DFT results

Crystal  Symmetry  Functional  Formation energy from the elements [eV/atom]
Sc4GaN5  I4/m  PET-OMat-S (machine-learned potential)  -1.55